Computed values

G0W0@ωB97X-D3(BJ)//ωB97X-D3(BJ) run on gaseous Cu(acac)(py), name: (acetylacetonato)(pyridine)copper (remark: not checked against measurements) finished: binding energy of occupied level 25 (counted from the highest, with levels of like energy grouped) = 18.5 eV, binding energy of occupied level 26 (counted from the highest, with levels of like energy grouped) = 21.2 eV, binding energy of occupied level 27 (counted from the highest, with levels of like energy grouped) = 21.8 eV, binding energy of occupied level 28 (counted from the highest, with levels of like energy grouped) = 23.2 eV, binding energy of occupied level 29 (counted from the highest, with levels of like energy grouped) = 23.8 eV, binding energy of occupied level 30 (counted from the highest, with levels of like energy grouped) = 24.8 eV
r²SCAN with a full core hole run on amorphous InGaZnO4, hydroxyl's O at interstitial H (charge +1) (remark: such values missed their lab check; a learned potential made the glass; some sites aren't minima in HSE06; some sites include a lasting rearrangement of the glass) finished: onset of the O K-edge absorption (where the cross-section reaches 0.25 Mb, with 1 eV broadening, calibrated to ZnO's measured peak, mean over the 4 sites where it's bonded to 2 In) = 533.07 eV, onset of the O K-edge absorption (where the cross-section reaches 0.25 Mb, with 1 eV broadening, calibrated to ZnO's measured peak, mean over the 7 sites where it's bonded to 2 In and 1 Ga) = 533.56 eV, onset of the O K-edge absorption (where the cross-section reaches 0.25 Mb, with 1 eV broadening, calibrated to ZnO's measured peak, mean over the 9 sites where it's bonded to 1 In and 1 Ga) = 533.36 eV
r2SCAN meta-GGA run on amorphous In-Ga-Zn-O (In:Ga:Zn = 3:2:1), In atom (bonded to 6 O at 2.04 to 2.35 Å) (the higher in coupling of 2 such), defect-free, quenched sample 5 (remark: such values missed their lab check, which had only other elements; a learned potential made the glass) finished: quadrupole coupling C_Q of ¹¹⁵In = 281 MHz, field-gradient asymmetry η = 0.88
HSE06 hybrid DFT run on 3C-SiC, vacancy-assisted diffusion of substitutional Ge on Si sites, path: the lowest for long-range travel, charge -1 (remark: a change of spin could lower the barrier; a rival form or path lies close; not checked against measurements) finished: lowest principal value of the saddle's elastic dipole less the ground state's orientation average (positive if it expands the crystal) = -9.6 eV, middle principal value of the saddle's elastic dipole less the ground state's orientation average (positive if it expands the crystal) = 1.7 eV, highest principal value of the saddle's elastic dipole less the ground state's orientation average (positive if it expands the crystal) = 9.0 eV
r2SCAN meta-GGA run on indium gallium oxide (amorphous, 1 In per 5 Ga), O atom (bonded to 3 Ga; 2.90 Å from the defect) at an O vacancy (charge +2; the missing O was bonded to 1 In and 2 Ga; nearest metals Ga at 2.5 Å, In at 2.7 Å, In at 3.4 Å, Ga at 3.6 Å and Ga at 3.7 Å) (remark: not checked against measurements; a learned potential made the glass; includes a lasting rearrangement of the glass; without the cell's charged background, about 0.2 eV higher per unit of positive charge; with the core hole its sign may differ) finished: initial-state O 1s binding-energy shift (relative to its element's mean in the defect-free film) = -0.40 eV, initial-state O 1s binding-energy shift (relative to the same atom without the defect) = -0.57 eV
PBEsol on rescaled r²SCAN geometries run on HfN (Fm-3m, no. 225), V_Hf–P complex (remark: not checked against measurements; the small cell strains the interstitial, raising its energy) finished: log10 of the vacancies per host atom needed to trap half of the P (100 °C) = -39.4, log10 of the vacancies per host atom needed to trap half of the P (400 °C) = -22.1, log10 of the vacancies per host atom needed to trap half of the P (800 °C) = -14.1
PBEsol ΔSCF on r²SCAN+rVV10 geometries run on Si(100)-(2×1), with one F on each dimer atom, O atom (in C6H15O3Si; bonded to C and Si; one of 3 alike) of reacted Si(OEt)4 (split into C6H15FO3Si (with F from the slab, with no bond to the surface) and C2H5O (on Si)), coverage 0.85 per nm² (remark: not checked against measurements; other products may be lower) finished: core-level O 1s binding-energy shift (relative to O bonded to C and Si in gaseous Si(OEt)4) = 0.03 eV
RPBE//r²SCAN+rVV10 run on F-covered bixbyite In2O3(111) with 3.4 F atoms per nm², ligand transfer F* + AlH(CH3)2 → H* + AlF(CH3)2, which hands H to a top In atom (originally bonded to 3 O and 3 F), 1.78 nm² cell (remark: r2SCAN+rVV10 missed its lab check on barriers; a higher saddle may lie on the way; a lower path may exist; the barrier may be largely the molecule's release from another site; the reagent may bind far more strongly at the surface's O) finished: activation barrier (from the adsorbed state) = 1.01 eV, overall barrier (largest rise from any state to a later one, desorption included) = 1.01 eV
HSE06-D3(BJ)//r²SCAN+rVV10 run on H-terminated Si(001)-(2×1) slab with both in-plane lattice constants changed by −3.0%, neutral Ga atom on Si's site, 2.22 nm² cell (remark: its electronic state is in doubt; its k-points omit Γ, so the gap may be too wide) finished: theoretical gap of the thin slab with its surface states (with Ga in the third atomic layer (between the dimer rows)) = 0.29 eV, highest occupied level of the slab (with Ga in the third atomic layer (between the dimer rows), relative to vacuum) = -5.14 eV, lowest unoccupied level of the slab (with Ga in the third atomic layer (between the dimer rows), relative to vacuum) = -4.85 eV, theoretical gap of the thin slab with its surface states (with Ga in the third atomic layer (under a dimer row)) = 0.32 eV, highest occupied level of the slab (with Ga in the third atomic layer (under a dimer row), relative to vacuum) = -5.20 eV, lowest unoccupied level of the slab (with Ga in the third atomic layer (under a dimer row), relative to vacuum) = -4.88 eV
r²SCAN+rVV10//rev-vdW-DF2 run on SiCl3–H bond-breaking step SiHCl3* → SiCl3* + H* on Si-terminated t-MoSi2(112) with 1.8 C6H6 nm⁻² preadsorbed, 1.65 nm² cell (remark: the same calculation in rev-vdW-DF2 missed its lab check on clean surfaces' barriers; only an estimate, as no saddle converged) finished: activation barrier from the adsorbed reactant = 0.58 eV
RPBE + harmonic transition-state theory on rescaled r²SCAN geometries and vibrations run on TaN (P-62m, no. 189), Ar_i migration, on the way Ar takes a site of N and pushes that atom out, in the slowest direction, within the (001) plane (remark: not checked against measurements; the small cell strains the interstitial, raising its energy; the small cell strains the saddle, raising its energy; one saddle of the network is mostly a move of host atoms, with an assumed prefactor; a lower path may have been missed; most of the impurity would be trapped at vacancies, so a measured diffusivity would be lower) finished: log10 of the diffusivity in m²/s (100 °C) = -49.6, log10 of the diffusivity in m²/s (400 °C) = -29.9, log10 of the diffusivity in m²/s (800 °C) = -20.7, activation energy of diffusion (Arrhenius slope at 400 °C) = 3.28 eV, log10 of the diffusion prefactor D0 in m²/s (400 °C) = -5.4
CCSD(T)//ωB97X-D3(BJ) run on gas-phase dissociation MgCl(NEtMe) → Mg(NEtMe) + Cl (remark: not checked against measurements) finished: bond dissociation energy at 0 K = 4.89 eV